Calculated properties

According to HSE06 on r2SCAN geometries, an O atom (bonded to 1 In and 2 Ga; 2.65 Å from the defect) at an O vacancy holding two H (charge 0; as two H on metals; the missing O was bonded to 1 In, 1 Ga and 2 Zn; nearest metals Ga at 1.8 Å, Zn at 2.0 Å, In at 2.2 Å, Zn at 2.3 Å and In at 3.6 Å) in a-InGaZnO₄ (cooling rate 270 K/ps) (remark: such values missed their lab check; a learned potential made the glass) has a quadrupole coupling C_Q of ¹⁷O of 6.62 MHz. At the transition-state theory on rev-vdW-DF2//r2SCAN+rVV10 level, MoO2Br2 adsorbed on a full inhibitor layer of (dimethylamino)trimethylsilane (bound by SiMe3(NMe2) + H* → SiC3H9* + C2H7N; 2.8 per nm²), less one molecule per cell, on amorphous SiO₂ with 4.1×10¹⁴ OH/cm² (1.45 nm² periodic slab, gas held at 10 Pa) (remark: not checked against measurements; one patch of a glass that a learned potential made; the slab has a lower form; with estimated vibrations) shows a log10 of the equilibrium fractional coverage by the intact molecule, ignoring reactions (400 °C) of -10.4.